Calculated properties

We ran harmonic transition-state theory on optB88-vdW//rev-vdW-DF2 on the reaction Ir(MeCp)(cod)* → Ir(cyclo[C(CH2)CHCHCHCH])(cod)* + H* on Ir(211) precovered with 1.1 (MeCp) per nm² (1.82 nm² cell, cod: 1,5-cyclooctadiene) (remark: the same calculation in rev-vdW-DF2 missed its lab check on clean surfaces' barriers; an adsorbate's ring lies on the surface, and has nearly left its metal; may be too fast, as any rise to the separated fragments isn't counted) and found that its log10 of the forward rate constant in s⁻¹ (200 °C) is 7.9, its log10 of the forward rate constant in s⁻¹ (300 °C) is 8.7 and its log10 of the forward rate constant in s⁻¹ (400 °C) is 9.3. When Rh(CH2CHCH2)(CO)2* → Rh(CH2CHCH)(CO)2* + H* on Rh(111) precovered with 9.9 H/nm² (surface cell area 1.01 nm²) is calculated with harmonic transition-state theory on rev-vdW-DF2 (remark: this method missed its lab check on clean surfaces' barriers; the barrier may be too high, as the path starts above the reactants' lowest state; may be too fast, as any rise to the separated fragments isn't counted), the log10 of the forward rate constant in s⁻¹ (200 °C) is 1.0, the log10 of the forward rate constant in s⁻¹ (300 °C) is 2.8, the log10 of the forward rate constant in s⁻¹ (400 °C) is 4.1 and the log10 of the reaction probability per collision from the gas (300 °C, if the layer doesn't block it) is 0.0. When Ru(PF3)5(a) → Ru(PF3)4(a) + PF3(a) on oxygen-precovered ruthenium (0001) at 5.0 O nm⁻² (surface cell area 1.59 nm²) is calculated with harmonic transition-state theory on r²SCAN+rVV10//rev-vdW-DF2 (remark: the same calculation in rev-vdW-DF2 missed its lab check on clean surfaces' barriers; the barrier may be too high, as the path starts above the reactants' lowest state; may be too fast, as any rise to the separated fragments isn't counted; further bonds break past the saddle), the log10 of the forward rate constant in s⁻¹ (200 °C) is -2.4, the log10 of the forward rate constant in s⁻¹ (300 °C) is 0.2, the log10 of the forward rate constant in s⁻¹ (400 °C) is 2.0 and the log10 of the reaction probability per collision from the gas (300 °C, if the layer doesn't block it) is -9.6.